With r2SCAN, we obtain for Lu3Ag2Al (P-3m1) (on the lattice of Y3Ag2Al) a density of states N(E) averaged over approximately EF ± 0.2 eV of 0.627 states/eV per atom, an orientationally averaged unscreened plasma frequency of 4.293 eV, a free-carrier plasma energy in the ab plane of 4.467 eV, a ħω_p,c of 3.924 eV, a direction-averaged resistivity scaling figure of merit (ρ0λ) of 13.93 10⁻¹⁶ Ω m² and an in-plane ρ0 × λ (⊥ c) of 12.89 10⁻¹⁶ Ω m².
Calculations on Ge6SSe4Te (P3m1, No. 156) with r2SCAN (remark: doubtful: it relaxed to a cell whose proportions differ from the given one's by over 8%) yield a lowest Γ-point phonon frequency excluding acoustic modes (imaginary reported as negative) of 30.98 cm⁻¹, an orientation-averaged phonon thermal conductivity at 300 K of 1.438 W/m·K, a lattice thermal conductivity perpendicular to the c axis at 300 K of 1.806 W/m·K, a c-axis phonon thermal conductivity κph at T = 300 K of 0.701 W/m·K and a direction-averaged lattice contribution to the thermal conductivity at 300 K with every element isotopically pure of 1.450 W/m·K.
With PBEsol, we obtain for LaPtSb (F-43m, No. 216) a formation energy of -1.15 eV atom⁻¹.
Calculations on TaNbAsP (Pmm2) with PET-OMAD-S (machine-learned potential) (remark: without LO-TO splitting) yield an ω_max(Γ) of 372 cm⁻¹.
Calculations on In4AlN5 (R3m, No. 160) with PET-OMat-S (machine-learned potential) yield a lowest Γ-point phonon frequency excluding acoustic modes (imaginary reported as negative) of 55.67 cm⁻¹.
With r2SCAN, we obtain for CrPt4 (I4/m) (remark: not the ground state; without LO-TO splitting) an ω_max(Γ) of 190 cm⁻¹.
Calculations on Sc6Co3IrSn2 (I4mm) with SevenNet-0 (machine-learned potential) yield an average volume per atom of 18.2 Å^3/atom.
With PET-MAD-S 1.6 (machine-learned potential), we obtain for Rb2AgF3 (Immm) a formation energy of -2.28 eV atom⁻¹.